formula, system, method, remark, result
"SiMe3Cl adsorbed on hydroxylated monoclinic HfO2(-111), with 2.3 terminal OH and 2.3 bridging OH per nm²", "undissociated, 0.76 molecules/nm²", r2SCAN+rVV10, "at best metastable, as a reacted form is lower in r2SCAN+rVV10", sum of the net atomic Bader charges over the adsorbate 0.04 e; vacuum-level change caused by the adsorbate -0.68 eV
"tBuOH adsorbed on bare cubic TaN(100), distorted", "undissociated, 0.65 molecules/nm²", r2SCAN+rVV10, "the thin slab distorts; the surface is metastable, as it has a lower form", "sum of the net atomic Bader charges over the adsorbate -0.02 e; adsorbate-induced work-function shift, Δφ -0.69 eV"
Ni(111) with adsorbed BHCl, -, rev-vdW-DF2, -, Bader net charge Q_ads -0.11 e; adsorption-induced work function shift Δφ for a surface area of 0.85 nm² per adsorbate 0.04 eV; highest harmonic vibrational frequency of the adsorbate 1767 cm^-1
SiF4(ads) on Si-terminated t-MoSi2(112) (F precoverage = 14.5 nm⁻²), lateral cell area: 1.24 nm², rev-vdW-DF2, the surface itself rearranges; the layer rearranges into a lower form than its reference; the layer has a lower arrangement that the search missed; may include a further rebuilding of the surface, Bader net charge Q_ads 0.00 e; ΔWF on adsorption -0.11 eV; highest harmonic vibrational frequency of the adsorbate 997 cm^-1
CH3CH2C adsorbed on Si-terminated Mo3Si(110), -, rev-vdW-DF2, -, Bader net charge Q_ads -1.10 e; adsorption-induced work function shift Δφ for a surface area of 1.35 nm² per adsorbate -0.15 eV; highest harmonic vibrational frequency of the adsorbate 3008 cm^-1
benzene adsorbed on bare Ir(111), "undissociated, 0.98 molecules/nm²", r2SCAN+rVV10, -, "sum of the net atomic Bader charges over the adsorbate -0.13 e; adsorbate-induced work-function shift, Δφ -1.22 eV"
Ru adatom on I-precovered Ru(0001) (5.9 I/nm²), lateral cell area: 1.02 nm², rev-vdW-DF2, -, Bader net charge Q_ads 0.11 e; ΔWF on adsorption 0.02 eV; highest harmonic vibrational frequency of the adsorbate 203 cm^-1
W(110) with adsorbed CHNH, -, rev-vdW-DF2, -, Bader net charge Q_ads -1.11 e; adsorption-induced work function shift Δφ for a surface area of 1.14 nm² per adsorbate -0.55 eV; highest harmonic vibrational frequency of the adsorbate 3308 cm^-1
"MeNH2 adsorbed on Si(111), with one H on each top Si atom", "undissociated, 0.87 molecules/nm²", r2SCAN+rVV10, -, sum of the net atomic Bader charges over the adsorbate 0.01 e; vacuum-level change caused by the adsorbate -0.41 eV
NiCp adsorbed on Si-terminated NiSi2(111), -, rev-vdW-DF2, -, Bader net charge Q_ads -0.64 e; adsorption-induced work function shift Δφ for a surface area of 1.15 nm² per adsorbate -0.42 eV; highest harmonic vibrational frequency of the adsorbate 3133 cm^-1
Mo(111) with adsorbed CHNH, -, rev-vdW-DF2, -, Bader net charge Q_ads -1.19 e; adsorption-induced work function shift Δφ for a surface area of 1.2 nm² per adsorbate -0.30 eV; highest harmonic vibrational frequency of the adsorbate 3264 cm^-1
iPrOH adsorbed on bare β-Ga2O3(010), "undissociated, 0.73 molecules/nm²", r2SCAN+rVV10, "the surface is metastable, as it has a lower form", sum of the net atomic Bader charges over the adsorbate 0.06 e; vacuum-level change caused by the adsorbate -0.72 eV
"PhSH adsorbed on 4H-SiC(0001), with one OH on each top Si atom", "undissociated, 1.02 molecules/nm²", r2SCAN+rVV10, an idealized termination, sum of the net atomic Bader charges over the adsorbate 0.05 e; vacuum-level change caused by the adsorbate 0.02 eV
"atomic F adsorbed on diamond(111), with one H on each top C atom", coverage 1.14 per nm², r2SCAN+rVV10, "the gap nearly closes, so it's sensitive to the cell and method; at best metastable, as a reacted form is lower in r2SCAN+rVV10", sum of the net atomic Bader charges over the adsorbate -0.63 e; vacuum-level change caused by the adsorbate 1.95 eV; absolute Hirshfeld spin moment of the adsorbate 0.30 Bohr magnetons
atomic Ta adsorbate on the TaSi2(10-12) surface with Si termination, -, rev-vdW-DF2, -, Bader net charge Q_ads 0.60 e; adsorption-induced work function shift Δφ for a surface area of 1.53 nm² per adsorbate -0.37 eV; highest harmonic vibrational frequency of the adsorbate 158 cm^-1
CF4 on clean amorphous InGaZnO4, "undissociated, 0.86 molecules/nm²", r2SCAN+rVV10, "one small patch, and a learned potential made the glass", sum of the net atomic Bader charges over the adsorbate -0.04 e; vacuum-level change caused by the adsorbate -0.12 eV
SiMe4 adsorbed on bare Rh(111), "undissociated, 1.01 molecules/nm²", r2SCAN+rVV10, -, "sum of the net atomic Bader charges over the adsorbate 0.03 e; adsorbate-induced work-function shift, Δφ -0.74 eV"
O3 on hydroxylated w-ZnO(0001) with 5.6 bridge-bonded OH per nm², "undissociated, 0.92 molecules/nm²", r2SCAN+rVV10, "the gap nearly closes, so it's sensitive to the cell and method; the slab has an unscreened polarization field; a bond of the surface opens", sum of the net atomic Bader charges over the adsorbate -0.83 e; vacuum-level change caused by the adsorbate 0.86 eV; absolute Hirshfeld spin moment of the adsorbate 0.90 Bohr magnetons
"ZrCp2Me2 adsorbed on hydroxylated α-Al2O3(0001), with 15.3 bridging OH per nm²", "coverage 0.73 per nm², intact", r2SCAN+rVV10, -, sum of the net atomic Bader charges over the adsorbate 0.00 e; vacuum-level change caused by the adsorbate 0.64 eV
"SiH4 adsorbed on fluorinated MgO(111), with 13.1 bridging F per nm²", "undissociated, 1.09 molecules/nm²", r2SCAN+rVV10, -, sum of the net atomic Bader charges over the adsorbate 0.01 e; vacuum-level change caused by the adsorbate 0.02 eV
H2S adsorbate on the clean (110) surface of copper, "undissociated, 0.93 molecules/nm²", r2SCAN+rVV10, -, "sum of the net atomic Bader charges over the adsorbate 0.09 e; adsorbate-induced work-function shift, Δφ -0.53 eV"
CH3CH2C bound to the Si-terminated (210) face of TiSi (unit cell with b < c < a), -, rev-vdW-DF2, -, Bader net charge Q_ads -1.35 e; adsorption-induced work function shift Δφ for a surface area of 0.97 nm² per adsorbate -0.36 eV; highest harmonic vibrational frequency of the adsorbate 3017 cm^-1
MeCHO adsorbed on amorphous SiO2 with 2.1 OSiMe3 and 2.1 OH per nm², "coverage 0.69 per nm², intact", r2SCAN+rVV10, "distant slab atoms move, so it may depend on the cell's size; one small patch, and a learned potential made the glass; the surface is metastable, as it has a lower form; at best metastable, as a reacted form is lower in r2SCAN+rVV10", sum of the net atomic Bader charges over the adsorbate 0.03 e; vacuum-level change caused by the adsorbate -0.46 eV
WF6 adsorbed on β-Si3N4(0001) with 6.0 F and 6.0 NH per nm², "coverage 0.67 per nm², intact", r2SCAN+rVV10, -, sum of the net atomic Bader charges over the adsorbate -0.01 e; vacuum-level change caused by the adsorbate -0.12 eV
SiH3/Mo5Si3(110) (Si-terminated), -, rev-vdW-DF2, -, Bader net charge Q_ads -0.20 e; adsorption-induced work function shift Δφ for a surface area of 1.01 nm² per adsorbate -0.03 eV; highest harmonic vibrational frequency of the adsorbate 2101 cm^-1
"atomic F adsorbed on GaN(0001), with H on three in four of the top Ga atoms", coverage 0.95 per nm², r2SCAN+rVV10, "a self-trapped state could be lower; the gap nearly closes, so it's sensitive to the cell and method; the slab has an unscreened polarization field; at best metastable, as a reacted form is lower in r2SCAN+rVV10", sum of the net atomic Bader charges over the adsorbate -0.75 e; vacuum-level change caused by the adsorbate 0.54 eV; absolute Hirshfeld spin moment of the adsorbate 0.00 Bohr magnetons
SiH2OCH(CH3)2 adsorbed on Si/Ti-terminated C54-TiSi2(131) (axes a < b < c), -, rev-vdW-DF2, -, Bader net charge Q_ads -0.38 e; adsorption-induced work function shift Δφ for a surface area of 1.11 nm² per adsorbate -0.44 eV; highest harmonic vibrational frequency of the adsorbate 3018 cm^-1
HNEt2 adsorbed on bare TiN(100), "undissociated, 0.86 molecules/nm²", r2SCAN+rVV10, -, "sum of the net atomic Bader charges over the adsorbate -0.01 e; adsorbate-induced work-function shift, Δφ -0.64 eV"
Ni(cyclo[CCHCHCHCH]) adsorbed on Ni/Si-terminated NiSi(010) (axes b < a < c), -, rev-vdW-DF2, -, Bader net charge Q_ads -1.47 e; adsorption-induced work function shift Δφ for a surface area of 1.16 nm² per adsorbate -0.40 eV; highest harmonic vibrational frequency of the adsorbate 3130 cm^-1
"HfCl4 adsorbed on bare tetragonal W2N(001), of the β-Mo2N type", "coverage 0.68 per nm², intact", r2SCAN+rVV10, "the surface is metastable, as it has a lower form", "sum of the net atomic Bader charges over the adsorbate -0.79 e; adsorbate-induced work-function shift, Δφ 0.00 eV"
HfCl4 on the bare RuAl(110) surface, "undissociated, 1.00 molecules/nm²", r2SCAN+rVV10, "at best metastable, as a reacted form is lower in r2SCAN+rVV10", "sum of the net atomic Bader charges over the adsorbate -0.70 e; adsorbate-induced work-function shift, Δφ -0.01 eV"
"SiF4 adsorbed on AlN(0001), with NH2 on three in four of the top Al atoms and NH3 on the rest", "coverage 1.00 per nm², intact", r2SCAN+rVV10, the slab has an unscreened polarization field, sum of the net atomic Bader charges over the adsorbate -0.04 e; vacuum-level change caused by the adsorbate 0.40 eV